1. orthorhombic UPb3O6 (#62): DFT (r2SCAN) U 5f electron count per atom (filled states) 2.5, occupied U 5f band center relative to the valence band maximum -2.13 eV, O 2p electron count per atom (filled states) 4.7, occupied O 2p band center relative to the valence band maximum -2.48 eV
2. orthorhombic ErP5O14: DFT (r2SCAN) (remark: 4f levels left out) distance to the convex hull 0.0 meV per atom, ρ 3.68 g/cm3
3. C16H10F2O3 (P-1): r2SCAN+rVV10 shifted to the HSE06 gap E_onset (direct absorption, α = 1/μm) 3.31 eV, theoretical absorption threshold measured from the band-gap energy 0.21 eV, E_onset (direct absorption, α = 10/μm) 3.48 eV, coefficient of direct absorption for 589 nm light 0.00 per μm, ideal solar cell efficiency for a 0.5 μm thick absorber with direct absorption only 2.4 %
4. monoclinic In4Zn2Y3 (#12): DFT (r2SCAN) stiffness matrix element C46 2.5 GPa
5. tetragonal Sn2PdRhSr (#119): DFT (r2SCAN) 400–700 nm absorption cross section per volume of a sphere in water in the small-particle limit 25 μm²/μm³, 700–1350 nm absorption cross section per volume of a sphere in water in the small-particle limit 9.2 μm²/μm³
6. rhombohedral RaSeF6 (#166): DFT (r2SCAN) m*_DOS (electrons) 5.6 mₑ, effective density of states in the conduction band at 300 K 3.3e+20 cm^-3, energy distance from the lowest conduction band to the next 0.04 eV, mh 2.8 mₑ, effective hole mass for density of states calculations 7.3 mₑ, Nv at 300 K 5e+20 cm^-3
7. monoclinic K3GdB6H24 (#14): DFT (r2SCAN) average Bader volume per K atom 21.9 Å^3, average Bader volume per Gd atom 15.3 Å^3, average Bader volume per B atom 3.7 Å^3, average Bader volume per H atom 10.6 Å^3
8. rhombohedral HfNI (#166): DFT (r2SCAN) r²SCAN energy gap without spin-orbit interaction 1.24 eV